## TiSnS4 [P2/m], sheet, 2 layers
PBE+D3(BJ) results
remark: doubtful
density of states within about 0.2 eV of the Fermi level: 0.131 states/eV per atom

## lead monosulfide, (001)-oriented film, around 15 angstroms thick, outermost lead swapped out for cadmium
HSE06 results
electron affinity: 4.80 eV

## BiBr$_4$I$_2$Sb, two-dimensional structure
PBE results
calculated band gap: 2.44 eV

## A15 Nb$_3$Pt
r2SCAN results
density of states within about 0.4 eV of the Fermi level: 1.063 states/eV per atom

## hafnium(IV) oxide [P4$_2$/nmc], (100)-oriented surface, 3.6 Å thick layer
WC results
remark: doubtful: it includes the strain energy of another functional's geometry
surface energy: 1.09 J/m2

## AsIn$_4$Sb$_3$ [P-43m], neutral indium-site vacancy, cell size N$_{atoms}$ = 32
LDA results
remark: doubtful: the moment doesn't fit the electron count, so bands are partly filled on this k-mesh
net spin moment of the cell: 0.802 μB
largest spin moment on one atom: 0.105 μB

## Cl$_5$K$_4$Na [I4/m]
PBEsol results
volume: 28.5 Å³/atom

## As$_4$HfMo [Cm], antimony replacing arsenic (next to 3 As, 2 Hf and 3 Mo), on 1 of 24 sublattice sites
PBEsol results
substitution energy: 0.48 eV

## CuSnO2 [P4mm]
PBE+D3(BJ) results
density of states within about 0.2 eV of the Fermi level: 0.433 states/eV per atom
mean Fermi velocity: 3.305 10⁵ m/s

## HfZrO4 [P-4m2], Bi substituting for Hf, 25% Bi
PBE results
net spin moment of the cell: 1 μB
largest spin moment on one atom: 0.202 μB

## calcium monosilicide, (001)-oriented film, around 10 angstroms thick, outermost calcium swapped out for strontium
PBE results
remark: doubtful
density of states within about 0.2 eV of the Fermi level: 0.230 states/eV per atom

## MoSTe$_3$V [P3m1], iodine replacing tellurium (site 2 of 3), on 1 of 12 sublattice sites
rVV10 results
density of states within about 0.4 eV of the Fermi level: 0.365 states/eV per atom
spin polarisation near the Fermi level: -27.35 %
net spin moment of the cell: 2.922 μB
largest spin moment on one atom: 0.715 μB

## Ag2Li4BiSb [P4/nmm], neutral Ag vacancy (next to 8 Li and 4 Sb), 32-atom cell
PBEsol results
mean outward shift of the defect site's first shell of neighbours: -0.105 Å
largest shift of a host atom: 0.179 Å

## S$_3$Sb$_4$Te$_3$ [C2/m], (010)-oriented surface, 4.1 Å thick layer
PBEsol results
electron affinity: 3.34 eV

## CdMgS$_2$ [P3m1], (11-20)-oriented surface, 4.1 Å thick layer
HSE06@PBE results
calculated smallest direct gap: 3.907 eV

## zirconium titanate [P2$_1$2$_1$2], (010)-oriented surface, 5.1 Å thick layer
PBEsol results
ionization potential: 6.59 eV